formula & symmetry & functional & calculated energy gap [eV] \\
\hline
orthorhombic scandium tantalate (ScTaO$_4$) & Cmmm, #65 & HSE06 & 4.13 \\